Calculated properties

* low-density non-crystalline InGaZnO4 (mass density 5.53 g/cm³), O atom (bonded to 2 In and 2 Zn; 3.70 Å from the defect) at an O vacancy (charge +2; the missing O was bonded to 1 Ga and 2 Zn; nearest metals Zn at 2.3 Å, Ga at 2.3 Å, Ga at 3.0 Å, Zn at 3.2 Å and Ga at 3.8 Å): r²SCAN (remark: not checked against measurements; a learned potential made the glass; includes a lasting rearrangement of the glass; without the cell's charged background, about 0.2 eV higher per unit of positive charge; with the core hole its sign may differ) O 1s XPS binding energy shift (initial-state approximation) referenced to the mean of all O sites in the defect-free film 0.22 eV, ΔE_B(O 1s, initial state) with respect to the same site in the defect-free cell -0.29 eV
* gas-phase reaction CH3C(O)OH + Si(OH)3(Si(OH)3) → SiH(OH)3 + Si(OH)3(OC(O)(CH3)), second reactant: a molecular model of an oxygen vacancy, which is an Si-Si bond; surface modeled: silica: CCSD(T)//ωB97X-D3(BJ) (remark: not checked against measurements) enthalpy of reaction at 298 K -138.0 kJ/mol